* hydroxylated monoclinic HfO2(-111) surface (2.3 terminal OH/nm², 2.3 bridging OH/nm²), surface O atom (bonded to 2 Hf, and to Ga of the adsorbate; 0.7 Å below the adsorbate-free surface's top heavy atom) beside the adsorbed product of the step O-H* + O-Ga(OH)2* → (O)2Ga(OH)* + H2O (earlier: GaMe3 binds at O-H and loses Me as CH4, then H2O replaces the grafted group's Me with OH, releasing CH4 (twice)), surface concentration Γ = 0.76 nm⁻²: r2SCAN on r2SCAN+rVV10 geometries (remark: the product may have lower forms) atoms-in-molecules (AIM) charge on O in the ground state -1.27 e, net Bader charge of the core-ionized oxygen atom, core-hole charge included -0.77 e
* Ge(100)-(2×1), with one OH and one H on each dimer, and every OH on the same side of the row, surface O atom (bonded to Ge, and to Ti of the adsorbate; 0.1 Å above the adsorbate-free surface's top heavy atom) beside the adsorbed product of the step O-H* + Ti(OiPr)4 → O-Ti(OiPr)3* + iPrOH, coverage 0.78 per nm²: r2SCAN on r2SCAN+rVV10 geometries (remark: the product may have lower forms) atoms-in-molecules (AIM) charge on O in the ground state -1.19 e, net Bader charge of the core-ionized oxygen atom, core-hole charge included -0.75 e
* surface-hydroxylated m-ZrO2(-111) (4.5 OH_br/nm²), surface O atom (bonded to 3 Zr, and to Mg of the adsorbate; 0.8 Å below the adsorbate-free surface's top heavy atom) beside intact adsorbed MgCp2, surface concentration Γ = 0.75 nm⁻²: r2SCAN on r2SCAN+rVV10 geometries (remark: partly dissociated, with a bond stretched by over 18%; a bond of the surface opens) atoms-in-molecules (AIM) charge on O in the ground state -1.42 e, net Bader charge of the core-ionized oxygen atom, core-hole charge included -0.87 e
* hydroxyl-covered anatase TiO2(001) with a terminal OH density of 4.7 × 10¹⁴ cm⁻², surface O atom (bonded to H and 2 Ti; donating an H bond to O; 1.2 Å below the adsorbate-free surface's top heavy atom; one of 2 alike) beside the adsorbed product of the step O-H* + Zr(NMe2)4 → O-Zr(NMe2)3* + HNMe2, surface concentration Γ = 0.78 nm⁻²: r2SCAN on r2SCAN+rVV10 geometries (remark: the real surface's full reconstruction is left out; the product may have lower forms) atoms-in-molecules (AIM) charge on O in the ground state -1.26 e, net Bader charge of the core-ionized oxygen atom, core-hole charge included -0.82 e
* hexagonal La2O3 with a bare (0001) surface, O atom (bonded to H and C, and to La of the surface; donating an H bond to O) of intact adsorbed MeOH, surface concentration Γ = 0.83 nm⁻²: r2SCAN on r2SCAN+rVV10 geometries (remark: at best metastable, as a reacted form is lower) atoms-in-molecules (AIM) charge on O in the ground state -1.25 e
* hydroxyl-terminated α-Al2O3(0001) at a bridging OH coverage of 15.3 nm⁻², O atom (in a molecule with no bond to the surface; bonded to C; accepting 2 H bonds from O) of intact adsorbed butanal, surface concentration Γ = 0.73 nm⁻²: r2SCAN on r2SCAN+rVV10 geometries (remark: less sure, as electrons probably drifted into a level that the hole pulls down) net Bader charge of the core-ionized oxygen atom, core-hole charge included -0.70 e, gain in QTAIM electron population of the adsorbate due to the core hole (exaggerates the charge transfer) 0.29
* α-cristobalite SiO2(101) surface with 4.9 single silanol groups per nm², O atom (in C4H10BO2; bonded to B and C; one of 2 alike) of the adsorbed product of the step O-H* + B(OEt)3 → O-B(OEt)2* + EtOH, surface concentration Γ = 0.61 nm⁻²: r2SCAN on r2SCAN+rVV10 geometries (remark: the product may have lower forms) atoms-in-molecules (AIM) charge on O in the ground state -1.37 e, net Bader charge of the core-ionized oxygen atom, core-hole charge included -0.77 e, gain in QTAIM electron population of the adsorbate due to the core hole (exaggerates the charge transfer) 0.11, initial-state O 1s CLS range over like atoms (max − min) 0.29 eV
* hydroxyl-covered wurtzite-type ZnO(0001) bearing 5.6 bridge-bonded OH groups per square nanometer, surface O atom (bonded to Zn, and to Sn of the adsorbate; accepting an H bond from O; 0.5 Å above the adsorbate-free surface's top heavy atom) beside the adsorbed product of the step O-Sn(iPr)(NMe2)2* + H2O → O-Sn(iPr)(NMe2)(OH)* + HNMe2 (earlier: Sn(iPr)(NMe2)3 binds at O-H and loses NMe2 as HNMe2), surface concentration Γ = 0.92 nm⁻²: r2SCAN on r2SCAN+rVV10 geometries (remark: the slab has an unscreened polarization field; the product may have lower forms) atoms-in-molecules (AIM) charge on O in the ground state -1.23 e, net Bader charge of the core-ionized oxygen atom, core-hole charge included -0.76 e